Simulation summary

* Ge(111) with 1 ML on-top Cl (one per top Ge) and 0.8 O/nm² adsorbed, reaction O(g) → O(surface), 1.25 nm² slab cell: HSE06//r2SCAN+rVV10 (remark: r2SCAN+rVV10 missed its lab check on metals; a rebuilt layer, which a real surface needn't reach) mean energy change of the reaction on going from zero to this coverage -4.02 eV